When CsSiTe3 in P-1 is calculated with LDA (remark: doubtful: it relaxed to a cell whose proportions differ from the given one's by over 8%), the calculated direct gap E$_g$,dir is 1.044 eV. We ran revM11 on ordered BaSe$_{0.25}$Te$_{0.75}$ in Cmmm (-1.6% biaxial strain in the (001) plane) and found that its calculated direct gap E$_g$,dir is 6.660 eV.